Compound	Space group	System	Functional	Remark	Result
SrLaIn	P63/mmc	-	DFT (PBEsol)	without LO-TO splitting	highest optical phonon frequency at Γ 151 cm^-1
tetragonal KMnTe2	I-4m2	(100) facet, d_slab = 4.3 Å	TM	-	magnetic moment per atom 1.0 μB per atom
hexagonal SrCo2Al9	P6/mmm	Fe_Co, 1-in-4 replacement	r2SCAN meta-GGA	-	density of states within about 0.4 eV of the Fermi energy 0.263 states/eV per atom
orthorhombic Zn2AlNO2	Cmc2_1	Pb_Al, 1-in-6 replacement	AM05	doubtful	M_tot per cell 0.339 Bohr magnetons; maximum site-projected spin moment 0.062 Bohr magnetons
InAl5As6	C2	neutral In vacancy, 48-atom cell	r2SCAN meta-GGA	-	M_tot per cell 3 Bohr magnetons; maximum site-projected spin moment 0.322 Bohr magnetons
Sr2CaAg6	-	(10-10) film, about 7 Å thick ({11-20} on the underlying hexagonal axes)	DFT (PBEsol)	doubtful: the k-mesh, or the interpolation on it, may be too coarse	WF 3.4 eV
tetragonal SrCr2As2	I4/mmm	Cr_i×, 25 atoms per supercell	r2SCAN meta-GGA	not the ground state; doubtful	maximum host-atom displacement 0.704 angstrom
CsAgTeCl6	P312	(11-20) surface, 3.5 Å film	HSE06 hybrid DFT	doubtful: a missing or small moment may come from starting with too little spin, or none	calculated Eg 0.5 eV
hexagonal Co7P4	P-6m2	V_Co× (12-fold site), 33-atom simulation cell, Co-rich chemical potentials	DFT (PBEsol)	-	defect formation enthalpy ΔHf -0.4 eV
monoclinic Mg2Zn4S5Te	Cm	-	SCAN	doubtful: it includes the strain energy of another functional's geometry	formation energy from the elements -1.1 eV atom⁻¹
monoclinic PtNiCu2Al6	Cm	-	DFT (PBEsol)	-	density of states within about 0.4 eV of the Fermi energy 0.222 states/eV per atom
half-Heusler ZrNiGe	F-43m	B substituting for Ge, 1 in 8	DFT-LDA	doubtful: it includes the strain energy of another functional's geometry	ΔE_sub 3.1 eV
CoAgAl	I4mm	(100) surface, 8.7 Å film	EV93	-	calculated Eg 0.0 eV
monoclinic RbNaZnS2	C2/c	Ag_Zn, 1-in-6 replacement	DFT (PBEsol)	-	ΔE_sub 2.2 eV
hexagonal Ta2PdAl3	P6_3/mmc	(10-10) facet, d_slab = 13.4 Å	r2SCAN meta-GGA	-	WF 4.2 eV
MgHg2ZnS4	R3m	-	HISS	-	calculated lowest direct band-gap energy E_dir 1.983 eV
tetragonal YNb2Fe2	I4/mmm	V_Fe×, 25-atom cell, μi = μi(pure element)	DFT (PBEsol)	-	defect formation enthalpy ΔHf 2.4 eV
ZnAlPS	Cm	-	DFT (PBEsol)	-	atomic volume 20 Å³/atom
tetragonal RuCuGa2	P4/mmm	-	r2SCAN meta-GGA	-	cell length a 3.114 angstrom; c-axis lattice parameter 5.540 angstrom; mass density 9.399 g/cm³; mean NN distance 2.599 angstrom; shortest nearest-neighbor distance 2.596 angstrom
monoclinic Ag5Al6	C2/m	Ge_Al (next to 2 Ag and 10 Al), 1-in-18 replacement	r2SCAN meta-GGA	-	density of states within about 0.4 eV of the Fermi energy 0.280 states/eV per atom
orthorhombic Ca2PN3	Cmce	-	r2SCAN meta-GGA	-	calculated Eg 3.1 eV
ZrTi4Ir	C2/m	(100) surface, 16.1 Å film	HSE03	-	density of states within about 0.2 eV of the Fermi energy 0.677 states/eV per atom
orthorhombic CaYCu2Ga4	Amm2	(010) facet, d_slab = 10.6 Å	DFT (PBEsol)	-	surface energy σ 1.3 J/m2
Fe4Zn3	-	(001) thin film, ~10 Å thick ({100} of the parent cubic lattice), outermost Zn replaced by Hg	WC	-	magnetic moment per atom 1.3 μB per atom